Simulation summary

Crystal	Symmetry	Theory	E_form [eV atom⁻¹]
monoclinic Tl4CrSe4	C2/m, No. 12	r2SCAN+rVV10	-0.5
VFePd4	Pmmm	r²SCAN	-0.2